First-principles data

formula, space group, case, theory, remark, result, expt.
NbSi2/In2AsP (110) interface, -, -, r2SCAN with HSE06 band edges, this method failed a lab check: a barrier's change between two contacts on one III–V crystal; this method failed a lab check: a barrier's change between two nitrides or other such compounds on Si or Ge, electron barrier -0.188 eV; hole barrier 0.939 eV, -
W (110)/Ta2O5 (111), -, -, r2SCAN+rVV10, this method failed a lab check: a work of adhesion's change between two substrates, work of separation 1.81 J/m²; work of adhesion (at most twice the metal's surface energy) 1.81 J/m²; contact angle 122 degrees, -
R-3c Cr2O3 (01-12) deposited on Cmc2_1 Zn2PN3 (100), -, -, r2SCAN+rVV10 with HSE06 band edges, -, valence offset (film less substrate) -0.304 eV; conduction offset (film less substrate) 0.0283 eV, -
Fm-3m LiBr (100) deposited on Ima2 Ca2Ga2O5 (110), -, -, r2SCAN+rVV10, -, work of separation 0.618 J/m²; shortest distance across 1.79 Å; interface dipole -0.787 eV, -
Ta4CN3, P-6m2, -, DFT (r2SCAN), the crystal is unstable, energy given off on taking up solid Al 3.43 eV per Al atom, -
P-3m1 PtS2 (0001) deposited on Fd-3m ZnGa2O4 (111), -, -, r2SCAN+rVV10, -, work of separation 0.818 J/m²; shortest distance across 2.23 Å; interface dipole -0.289 eV, -
Ru3Ti/a-ZrO2, -, -, DFT (r2SCAN), a learned potential made the glass, work function of the parted electrode 4.05 eV; unrelaxed work of separation 2.81 J/m², -
Fm-3m NaF (100) deposited on F-43m GaN (100), -, -, r2SCAN+rVV10 with HSE06 band edges, -, valence offset (film less substrate) -5.37 eV; conduction offset (film less substrate) 0.462 eV, -
orthorhombic TiTa3V8B8C4, "Cmmm, orthorhombic", -, DFT (PBEsol), -, shear modulus 197 GPa; Young's modulus 485 GPa, -
Tb/InAs (110) interface, -, -, r2SCAN with HSE06 band edges, this method failed a lab check: a barrier's change between two contacts on one III–V crystal; this method failed a lab check: a barrier's change between two nitrides or other such compounds on Si or Ge; 4f levels left out, electron barrier -0.578 eV; hole barrier 0.827 eV, -
trigonal CsK2YNb2O8, "P-3, trigonal", (01-11) surface plane, DFT (r2SCAN), perhaps lowered by a distortion, surface energy 0.45 J/m2, -
"C2/m Ga2O3 (100) deposited on F-43m InP (110), lattice match 2", -, -, r2SCAN+rVV10 with HSE06 band edges, -, valence offset (film less substrate) -2.39 eV; conduction offset (film less substrate) 0.391 eV, -
orthorhombic magnesium germanium nitride, -, -, r2SCAN+rVV10, -, density 4.44 g/cm³; energy above competing phases -261 meV/atom; cohesive energy 4.65 eV/atom, "density = 4.41 g/cm³ (X-ray density, X-ray powder diffraction)"
F-43m CuCl (110) deposited on R-3c Ba3W2O9 (11-23), -, -, r2SCAN+rVV10, -, work of separation 0.432 J/m²; shortest distance across 1.86 Å; interface dipole 1.39 eV, -
Fm-3m MgO (100) deposited on P4_2/mnm SnO2 (110), -, -, r2SCAN+rVV10, -, work of separation 1.16 J/m²; shortest distance across 1.98 Å; interface dipole -1.93 eV, -
P6_422 TaSi2 (10-11) deposited on P2/c InTaO4 (010), -, -, r2SCAN+rVV10, -, shortest distance across 1.71 Å; interface dipole 0.686 eV, -
P-3m1 NiTe2(0001) on P-6m2 NbN(10-11), -, -, r2SCAN+rVV10, -, work of separation 2.20 J/m²; shortest distance across 2.74 Å; contact potential 1.05 eV, -
Fm-3m CdF2(110) on Fm-3m BaTe(100), -, -, r2SCAN+rVV10, -, work of separation 0.808 J/m²; shortest distance across 2.51 Å; interface dipole 0.184 eV, -
PtSi3/a-HfO2, -, -, r2SCAN with HSE06 band edges, a learned potential made the glass; doubtful, hole barrier 4.07 eV, -
interface of InGaN (In content 18.75%) with AlGaN (Al content 87.5%) on a (0001) Al0.1875Ga0.8125N substrate, -, -, HSE06 with spin–orbit coupling, this method failed a lab check: barrier for holes, hole barrier from the first layer into the second 0.819 eV, -
P-3m1 MgO2H2(0001) on 6H SiC(0001)B, -, -, r2SCAN+rVV10 with HSE06 band edges, -, valence offset (film less substrate) -4.16 eV; conduction offset (film less substrate) -0.535 eV, -
a-Al2Zr2O7–GaN interface, -, -, DFT (r2SCAN), a learned potential made the glass, insulator density 4.21 g/cm³; insulator's optical permittivity 3.60, -
I4mm BaSrTi2O6 (100) [perovskite (110)] deposited on Fm-3m PbTe (110), -, -, r2SCAN+rVV10, -, work of separation 0.573 J/m²; shortest distance across 2.43 Å; interface dipole -0.565 eV, -
"F-43m GaAs (111)A deposited on P6_3/mmc InSe (0001), lattice match 2", -, -, r2SCAN+rVV10, -, work of separation 0.370 J/m²; shortest distance across 2.99 Å; interface dipole 0.228 eV, -